* WNi2Si3 (Pmc21), -0.75% biaxial strain in the (100) plane: r2SCAN V/N 12.7 A^3/atom
* Y4Ag2InGa (R-3m): r2SCAN D(E) averaged from about 0.2 eV below to about 0.2 eV above E_F 0.629 states/eV per atom